Calculated properties

* titanium carbide [Fm-3m, No. 225], interstitial O atom, most stable site, O takes a site of C and pushes that atom out, O next to 6 Ti and 1 C, host C displaced off the lattice sites, O taken from O2 gas: r²SCAN+rVV10 on rescaled r²SCAN geometries (remark: not checked against measurements) E_sol (no ZPE) -1.22 eV, solution energy including r2SCAN zero-point energy -1.19 eV
* titanium tantalum nitride (TiTaN2) [I4_1/amd, No. 141], interstitial Rh atom, an ordered alloy: optB86b-vdW on r²SCAN geometries (remark: not checked against measurements) Rh defect formation energy (reference: elemental bulk Rh) 7.86 eV
* TaC [Fm-3m], Rh on Ta's site, rich limits set by the pure elements or spontaneous vacancies, ignoring other compounds: PBEsol on r²SCAN geometries (remark: not checked against measurements) Rh impurity formation energy in the Ta-rich limit, referenced to bulk Rh 2.91 eV, Rh impurity formation energy in the C-rich limit, referenced to bulk Rh 2.48 eV
* HfN [Fm-3m], interstitial Ar, most stable site, Ar takes a site of N and pushes that atom out, Ar next to 4 N and 6 Hf, host N displaced off the lattice sites, Ar taken from Ar gas: r²SCAN+rVV10 on rescaled r²SCAN geometries (remark: not checked against measurements; the small cell strains the interstitial, raising its energy) E_sol (no ZPE) 13.74 eV, solution energy including r2SCAN zero-point energy 13.81 eV
* zirconium nitride [Fm-3m, No. 225], V_N–P complex, P next to 6 Zr, including the vacancy's formation, P taken from PH3 with release of H2, removed N referred to the pure element: r²SCAN+rVV10 on rescaled r²SCAN geometries (remark: not checked against measurements) E_sol (no ZPE) 3.32 eV, solution energy including r2SCAN zero-point energy 3.17 eV
* molybdenum monocarbide [P-6m2, No. 187], substitutional vanadium on the Mo site, rich limits set by the pure elements or spontaneous vacancies, ignoring other compounds: r²SCAN (remark: not checked against measurements) V impurity formation energy in the Mo-rich limit, referenced to bulk V 0.04 eV, V impurity formation energy in the C-rich limit, referenced to bulk V -0.39 eV
* molybdenum mononitride [Pnma, No. 62], interstitial Re atom: PBEsol on r²SCAN geometries (remark: not checked against measurements; the perfect host can distort, which makes this less sure) Re defect formation energy (reference: elemental bulk Re) 8.09 eV
* platinum dialuminide [Fm-3m, No. 225], substitutional In on the Pt site, rich limits set by the pure elements or spontaneous vacancies, ignoring other compounds: r²SCAN (remark: not checked against measurements) In impurity formation energy in the Pt-rich limit, referenced to bulk In 3.23 eV, In impurity formation energy in the Al-rich limit, referenced to bulk In 0.33 eV
* titanium disilicide [Cmcm, No. 63], substitutional Pd on the Si site, the lowest of the inequivalent sites, rich limits set by the pure elements or spontaneous vacancies, ignoring other compounds: RPBE on r²SCAN geometries (remark: not checked against measurements) Pd impurity formation energy in the Ti-rich limit, referenced to bulk Pd -1.37 eV, Pd impurity formation energy in the Si-rich limit, referenced to bulk Pd -0.68 eV
* nickel disilicide [Fm-3m, No. 225], interstitial H atom, most stable site, H next to 8 Si and 6 Ni, H taken from H2 gas: r²SCAN (remark: not checked against measurements) E_sol (no ZPE) 1.73 eV, solution energy E_sol including zero-point energy 1.73 eV
* single interstitial W atom in a-SiO2, charge +3, Fermi level at mid-gap, mean over cells' lowest sites: r²SCAN (remark: not checked against measurements; a learned potential made the glass) formation energy in the W-rich limit (bulk W reference) 9.29 eV, solution energy relative to a free tungsten atom 1.37 eV
* niobium disilicide [P6_222, No. 180], substitutional Pd on the Si site: optB86b-vdW on r²SCAN geometries (remark: not checked against measurements) heat of solution of palladium (references: bulk Pd and bulk Si) 1.00 eV
* ditungsten carbide [P-31m, No. 162], interstitial Cl atom, most stable site, Cl next to 8 C and 6 W, Cl taken from Cl2 gas: r²SCAN (remark: not checked against measurements) E_sol (no ZPE) 5.28 eV, solution energy E_sol including zero-point energy 5.31 eV
* AuAl2 [Fm-3m], B trapped at a vacancy of Al, B next to 7 Al and 1 Au, one Au atom moved from its own site to a site of Al, including the vacancy's formation, B taken from α-rhombohedral B, removed Al referred to the pure element: r²SCAN (remark: not checked against measurements) E_sol (no ZPE) 2.48 eV
* single interstitial Y atom in a-LaAlO3, charge +3, Fermi level at mid-gap, mean over cells' lowest sites: r²SCAN (remark: not checked against measurements; a learned potential made the glass) formation energy in the Y-rich limit (bulk Y reference) -4.18 eV, solution energy relative to a free yttrium atom -8.29 eV
* niobium trialuminide [I4/mmm, No. 139], substitutional Ni on the Nb site: optB86b-vdW on r²SCAN geometries (remark: not checked against measurements) heat of solution of nickel (references: bulk Ni and bulk Nb) 1.31 eV
* titanium trialuminide [I4/mmm, No. 139], substitutional Be on the Al site, the lowest of the inequivalent sites, rich limits set by the pure elements or spontaneous vacancies, ignoring other compounds: optB86b-vdW on r²SCAN geometries (remark: not checked against measurements) Be impurity formation energy in the Ti-rich limit, referenced to bulk Be 0.41 eV, Be impurity formation energy in the Al-rich limit, referenced to bulk Be 0.95 eV
* Ru2Al3 [I4/mmm], Ag on Al's site, the lowest of the inequivalent sites, rich limits set by the pure elements or spontaneous vacancies, ignoring other compounds: optB86b-vdW on r²SCAN geometries (remark: not checked against measurements) Ag impurity formation energy in the Ru-rich limit, referenced to bulk Ag 1.36 eV, Ag impurity formation energy in the Al-rich limit, referenced to bulk Ag 2.48 eV
* glassy LaAlO3, one H2 molecule, at one cell's lowest site, centred 2.44 Å from the nearest atom of the undisturbed glass, closest contact H to O 2.28 Å: r²SCAN on r²SCAN+rVV10 geometries (remark: not checked against measurements; a learned potential made the glass; a structure isn't fully relaxed) insertion energy (from the gas phase, negative when bound) 0.10 eV
* tantalum nitride [P-62m, No. 189], substitutional La on the Ta site, the lowest of the inequivalent sites: optB86b-vdW on r²SCAN geometries (remark: not checked against measurements; may not be converged with the cell's size) heat of solution of lanthanum (references: bulk La and bulk Ta) 1.68 eV
* Ti2AlN [P63/mmc], interstitial Nb: PBEsol on r²SCAN geometries (remark: not checked against measurements; it pushes an atom of Al off its site) Nb defect formation energy (reference: elemental bulk Nb) 3.45 eV
* an extra Sb atom in amorphous SiBCN with 8% H, charge +1, Fermi level at mid-gap, mean over cells' lowest sites: DD-PBE0 on r²SCAN geometries (remark: not checked against measurements; the glass is a bond-switching model; the guest binds to a flaw of the glass in some cells; the glass settled further in some cells; charge or spin leaves the guest in some cells; an electronic state is unsure) solution energy relative to a free antimony atom -0.74 eV
* molybdenum phosphide [P-6m2, No. 187], V_Mo–C complex, C next to 3 P and 1 Mo, including the vacancy's formation, C taken from CH4 with release of H2, removed Mo referred to the pure element: r²SCAN (remark: not checked against measurements) E_sol (no ZPE) 5.82 eV, solution energy E_sol including zero-point energy 5.28 eV
* vanadium aluminum carbide [P6_3/mmc, No. 194], substitutional Zn on the vanadium site: PBEsol on r²SCAN geometries (remark: not checked against measurements) heat of solution of zinc (references: bulk Zn and bulk V) 2.78 eV
* Nb4N3 [I4/mmm], Ir on N's site, the lowest of the inequivalent sites, rich limits set by the pure elements or spontaneous vacancies, ignoring other compounds: optB86b-vdW on r²SCAN geometries (remark: not checked against measurements) Ir impurity formation energy in the Nb-rich limit, referenced to bulk Ir 4.34 eV, Ir impurity formation energy in the N-rich limit, referenced to bulk Ir 7.03 eV
* zirconium carbide [Fm-3m, No. 225], substitutional In on the C site, rich limits set by the pure elements or spontaneous vacancies, ignoring other compounds: PBEsol on r²SCAN geometries (remark: not checked against measurements) In impurity formation energy in the Zr-rich limit, referenced to bulk In 4.42 eV, In impurity formation energy in the C-rich limit, referenced to bulk In 5.39 eV
* Ti2N [P42/mnm], Ar trapped at a vacancy of Ti, Ar next to 4 N and 5 Ti, including the vacancy's formation, Ar taken from Ar gas, removed Ti referred to the pure element: r²SCAN (remark: not checked against measurements) E_sol (no ZPE) 8.21 eV, solution energy E_sol including zero-point energy 8.25 eV
* single interstitial Hf atom in a-Ir45Ta55, relaxed from the largest voids, mean over sites: RPBE on r²SCAN geometries (remark: not checked against measurements; a learned potential made the glass) formation energy in the Hf-rich limit (bulk Hf reference) 0.36 eV, transition-state solution energy for the easiest hop, relative to bulk hafnium 1.75 eV
* copper dialuminide [I4/mcm, No. 140], substitutional Bi on the Cu site: optB86b-vdW on r²SCAN geometries (remark: not checked against measurements) heat of solution of bismuth (references: bulk Bi and bulk Cu) 3.05 eV
* tantalum nitride (Ta5N6) [P6_3/mcm, No. 193], interstitial In atom: r²SCAN (remark: not checked against measurements; the ideal crystal is unstable in this method; it pushes an atom of Ta off its site) In defect formation energy (reference: elemental bulk In) 4.64 eV
* an extra La atom in amorphous ZrSiO4, charge +3, Fermi level at mid-gap, mean over cells' lowest sites: HSE06 on r²SCAN geometries (remark: not checked against measurements; a learned potential made the glass) solution energy relative to a free lanthanum atom -10.06 eV
* ruthenium aluminide [Pm-3m, No. 221], V_Ru–Br complex, Br next to 8 Al and 6 Ru, including the vacancy's formation, Br taken from Br2 gas, removed Ru referred to the pure element: r²SCAN (remark: not checked against measurements) E_sol (no ZPE) 3.55 eV, solution energy E_sol including zero-point energy 3.55 eV